binary-encounter-Bethe (BEB) theory on G0W0 levels//ωB97X-D3(BJ) run on gaseous W(OMe), name: methoxotungsten (remark: not checked against measurements; a ground state's spin is unsure) finished: total electron impact ionisation cross-section at 50 eV = 11.8 Å², total electron impact ionisation cross-section at 70 eV = 12.0 Å², total electron impact ionisation cross-section at 100 eV = 11.4 Å², total electron impact ionisation cross-section at 200 eV = 8.92 Å², total electron impact ionisation cross-section at 500 eV = 5.20 Å², total electron impact ionisation cross-section at 1000 eV = 3.15 Å²
binary-encounter-Bethe (BEB) theory on G0W0 levels//ωB97X-D3(BJ) run on gaseous GaCpMe, name: (cyclopentadienyl)(methyl)gallium (remark: not checked against measurements) finished: total electron impact ionisation cross-section at 50 eV = 18.6 Å², total electron impact ionisation cross-section at 70 eV = 19.3 Å², total electron impact ionisation cross-section at 100 eV = 18.6 Å², total electron impact ionisation cross-section at 200 eV = 14.7 Å², total electron impact ionisation cross-section at 500 eV = 8.76 Å², total electron impact ionisation cross-section at 1000 eV = 5.39 Å²
binary-encounter-Bethe (BEB) theory on G0W0 levels//ωB97X-D3(BJ) run on gaseous Ta(NtBu)H2, name: (tert-butylimido)dihydridotantalum (remark: not checked against measurements) finished: total electron impact ionisation cross-section at 50 eV = 20.1 Å², total electron impact ionisation cross-section at 70 eV = 20.8 Å², total electron impact ionisation cross-section at 100 eV = 19.9 Å², total electron impact ionisation cross-section at 200 eV = 15.5 Å², total electron impact ionisation cross-section at 500 eV = 8.99 Å², total electron impact ionisation cross-section at 1000 eV = 5.42 Å²
binary-encounter-Bethe (BEB) theory on G0W0 levels//ωB97X-D3(BJ) run on gaseous InMe(NHtBu), name: (tert-butylamido)(methyl)indium (remark: not checked against measurements) finished: total electron impact ionisation cross-section at 50 eV = 21.7 Å², total electron impact ionisation cross-section at 70 eV = 22.8 Å², total electron impact ionisation cross-section at 100 eV = 22.1 Å², total electron impact ionisation cross-section at 200 eV = 17.6 Å², total electron impact ionisation cross-section at 500 eV = 10.4 Å², total electron impact ionisation cross-section at 1000 eV = 6.34 Å²
binary-encounter-Bethe (BEB) theory on G0W0 levels//ωB97X-D3(BJ) run on gaseous Bi(NH2), name: amidobismuth (remark: not checked against measurements) finished: total electron impact ionisation cross-section at 50 eV = 8.32 Å², total electron impact ionisation cross-section at 70 eV = 8.23 Å², total electron impact ionisation cross-section at 100 eV = 7.59 Å², total electron impact ionisation cross-section at 200 eV = 5.61 Å², total electron impact ionisation cross-section at 500 eV = 3.13 Å², total electron impact ionisation cross-section at 1000 eV = 1.86 Å²
binary-encounter-Bethe (BEB) theory on G0W0 levels//ωB97X-D3(BJ) run on gaseous WCp(CO), name: carbonyl(cyclopentadienyl)tungsten (remark: not checked against measurements; a ground state's spin is unsure) finished: total electron impact ionisation cross-section at 50 eV = 20.4 Å², total electron impact ionisation cross-section at 70 eV = 21.3 Å², total electron impact ionisation cross-section at 100 eV = 20.6 Å², total electron impact ionisation cross-section at 200 eV = 16.3 Å², total electron impact ionisation cross-section at 500 eV = 9.58 Å², total electron impact ionisation cross-section at 1000 eV = 5.81 Å²
binary-encounter-Bethe (BEB) theory on G0W0 levels//ωB97X-D3(BJ) run on gaseous Fe(cod), name: (1,5-cyclooctadiene)iron (remark: not checked against measurements; spin-contaminated) finished: total electron impact ionisation cross-section at 50 eV = 26.2 Å², total electron impact ionisation cross-section at 70 eV = 27.6 Å², total electron impact ionisation cross-section at 100 eV = 27.0 Å², total electron impact ionisation cross-section at 200 eV = 21.8 Å², total electron impact ionisation cross-section at 500 eV = 13.1 Å², total electron impact ionisation cross-section at 1000 eV = 8.06 Å²
binary-encounter-Bethe (BEB) theory on G0W0 levels//ωB97X-D3(BJ) run on gaseous Rh(EtCp), name: (ethylcyclopentadienyl)rhodium (remark: not checked against measurements) finished: total electron impact ionisation cross-section at 50 eV = 26.0 Å², total electron impact ionisation cross-section at 70 eV = 27.0 Å², total electron impact ionisation cross-section at 100 eV = 26.0 Å², total electron impact ionisation cross-section at 200 eV = 20.5 Å², total electron impact ionisation cross-section at 500 eV = 12.0 Å², total electron impact ionisation cross-section at 1000 eV = 7.28 Å²